DFT results

thorium (Fm-3m), spin-paired calculation
functional: r2SCAN
density: 12.04 g/cm³
cohesive energy: 5.94 eV/atom
states at Fermi level: 1.16 per eV per atom
lab value: Th (Fm-3m): density = 11.72 g/cm³ (given as specific gravity), cohesive energy = 6.2 eV per atom